Si4O5N2 on Si(001), Si dangling bond (backed by three Si, a centre of the Pb family) near the interface, 0.9 Å into the Si from interface 1, total charge 0, reaction: Si-H + HF → Si-F + H2
functional: r²SCAN
remark: one path at one site in one model; the reactants have a lower arrangement; not checked against measurements
initial state (IS) energy with the noninteracting neutral passivated defect and HF gas molecule as the reference: 0.51 eV

Al DB with three N back bonds near the Si$_3$N$_4$/Al$_{0.25}$Ga$_{0.75}$N interfaces on the polar faces, 0.7 Å into the Al0.25Ga0.75N from interface 1, the metal face, (0001), of Al0.25Ga0.75N against Si3N4, total charge 0, reaction: among the atoms of Al-H + HF, a step that breaks Al-H and N-H and forms H-H
functional: r2SCAN+rVV10
remark: one path at one site in one model; not checked against measurements
initial state (IS) energy with the noninteracting neutral passivated defect and HF gas molecule as the reference: -1.16 eV
product-state energy referenced to the isolated neutral passivated defect and gaseous HF: -1.33 eV
ΔE(∞), reactants and products each at infinite separation: -2.02 eV

silicon dangling bond with three oxygen back bonds near the interface between SiO$_2$ and the polar surfaces of 4H-SiC, 4.6 Å into the amorphous SiO2 from interface 1, the Si face, (0001), of 4H-SiC against SiO2, total charge 0, reaction: Si-H + HF → Si-F + H2
functional: RPBE
remark: one path at one site in one model; not checked against measurements
initial state (IS) energy with the noninteracting neutral passivated defect and HF gas molecule as the reference: 0.06 eV
TS energy vs. isolated neutral passivated site + HF(g): 1.63 eV
product-state energy referenced to the isolated neutral passivated defect and gaseous HF: -0.85 eV
ΔE(∞), reactants and products each at infinite separation: -1.12 eV

a Ga dangling bond (backed by two As and one O) near the interface of Al2O3 on cation-terminated In0.5Ga0.5As(001), 0.5 Å into the In0.5Ga0.5As from interface 2, the lower cation-terminated (001) face of In0.5Ga0.5As against Al2O3, total charge 0, reaction: Ga-H + HF → Ga-F + H2
functional: HISS
remark: one path at one site in one model; not checked against measurements
initial state (IS) energy with the noninteracting neutral passivated defect and HF gas molecule as the reference: -0.17 eV
TS energy vs. isolated neutral passivated site + HF(g): 0.01 eV
product-state energy referenced to the isolated neutral passivated defect and gaseous HF: -0.86 eV
ΔE(∞), reactants and products each at infinite separation: -1.02 eV